First-principles data

Cs₃AsO₄ [Pnma, no. 62]; r2SCAN meta-GGA; mean on site force constant (Cs) 38 N/m; mean on site force constant (As) 760 N/m; mean on site force constant (O) 207 N/m
Sr₂BN₂I [P2₁/m, no. 11]; r2SCAN meta-GGA; mean on site force constant (Sr) 101 N/m; mean on site force constant (B) 572 N/m; mean on site force constant (N) 348 N/m; mean on site force constant (I) 33 N/m
orthorhombic LaInO₃; r2SCAN meta-GGA; mean on site force constant (La) 179 N/m; mean on site force constant (In) 274 N/m; mean on site force constant (O) 147 N/m
SrO [P6₃/mmc, no. 194]; r2SCAN meta-GGA; mean on site force constant (Sr) 125 N/m; mean on site force constant (O) 91 N/m
HgZnTe2 [Pna21]; r2SCAN+rVV10; mean on site force constant (Hg) 64 N/m; mean on site force constant (Zn) 84 N/m; mean on site force constant (Te) 114 N/m
ZnMnTeO₆ [P-31c, no. 163]; r2SCAN+U; mean on site force constant (Zn) 85 N/m; mean on site force constant (Mn) 504 N/m; mean on site force constant (Te) 723 N/m; mean on site force constant (O) 249 N/m
Co₃In₂S₂ [R-3m, no. 166]; r2SCAN meta-GGA; mean on site force constant (Co) 184 N/m; mean on site force constant (In) 96 N/m; mean on site force constant (S) 190 N/m
La₂Pt₂O₅ [P4₂/m, no. 84]; r2SCAN meta-GGA; mean on site force constant (La) 178 N/m; mean on site force constant (Pt) 388 N/m; mean on site force constant (O) 190 N/m
ZnIn₂Te₃S [P1, no. 1]; r2SCAN+rVV10; mean on site force constant (Zn) 85 N/m; mean on site force constant (In) 125 N/m; mean on site force constant (Te) 106 N/m; mean on site force constant (S) 115 N/m
CuCrS₂ [R3m, no. 160]; r2SCAN meta-GGA; mean on site force constant (Cu) 68 N/m; mean on site force constant (Cr) 178 N/m; mean on site force constant (S) 153 N/m
Cu3TaSe3S [R3m]; r2SCAN meta-GGA; mean on site force constant (Cu) 75 N/m; mean on site force constant (Ta) 387 N/m; mean on site force constant (Se) 150 N/m; mean on site force constant (S) 167 N/m
suolunite (Ca₂Si₂O₅(OH)₂·H₂O); r2SCAN meta-GGA; mean on site force constant (Ca) 127 N/m; mean on site force constant (H) 219 N/m; mean on site force constant (Si) 768 N/m; mean on site force constant (O) 358 N/m
CuMnHfSe₄ [Imma, no. 74]; r2SCAN meta-GGA; mean on site force constant (Cu) 70 N/m; mean on site force constant (Mn) 90 N/m; mean on site force constant (Hf) 126 N/m; mean on site force constant (Se) 112 N/m
Sr₂YFe₃O₈ [P4/mmm, no. 123]; r2SCAN+U; mean on site force constant (Sr) 98 N/m; mean on site force constant (Y) 190 N/m; mean on site force constant (Fe) 293 N/m; mean on site force constant (O) 172 N/m
CoFeAlO₄ [P4₁22, no. 91]; r2SCAN+U; mean on site force constant (Co) 199 N/m; mean on site force constant (Fe) 265 N/m; mean on site force constant (Al) 302 N/m; mean on site force constant (O) 235 N/m
MnC₁₀O₂N₈H₈ [P-1, no. 2]; r2SCAN+rVV10; mean on site force constant (Mn) 131 N/m; mean on site force constant (C) 860 N/m; mean on site force constant (O) 315 N/m; mean on site force constant (N) 663 N/m; mean on site force constant (H) 226 N/m
Sr₄GeN₄ [P2₁/c, no. 14]; r2SCAN meta-GGA; mean on site force constant (Sr) 112 N/m; mean on site force constant (Ge) 334 N/m; mean on site force constant (N) 147 N/m
Mg₃Ta₂O₈ [C2/c, no. 15]; r2SCAN meta-GGA; mean on site force constant (Mg) 193 N/m; mean on site force constant (Ta) 563 N/m; mean on site force constant (O) 246 N/m
Y3AlVS7 [P63]; r2SCAN meta-GGA; mean on site force constant (Y) 116 N/m; mean on site force constant (Al) 222 N/m; mean on site force constant (V) 152 N/m; mean on site force constant (S) 130 N/m
Cu2InAlS4 [I-4]; r2SCAN meta-GGA; mean on site force constant (Cu) 57 N/m; mean on site force constant (In) 161 N/m; mean on site force constant (Al) 195 N/m; mean on site force constant (S) 158 N/m
Ca₃Lu₄O₉ [R3, no. 146]; r2SCAN meta-GGA; mean on site force constant (Ca) 126 N/m; mean on site force constant (Lu) 278 N/m; mean on site force constant (O) 160 N/m
CrZrSbO₆ [P4₂nm, no. 102]; r2SCAN+U; mean on site force constant (Cr) 324 N/m; mean on site force constant (Zr) 338 N/m; mean on site force constant (Sb) 556 N/m; mean on site force constant (O) 234 N/m
RbNdSe₂ [R-3m, no. 166]; r2SCAN+rVV10; mean on site force constant (Rb) 35 N/m; mean on site force constant (Nd) 111 N/m; mean on site force constant (Se) 79 N/m
SiSe₂ [I-42d, no. 122]; r2SCAN+rVV10; mean on site force constant (Si) 246 N/m; mean on site force constant (Se) 145 N/m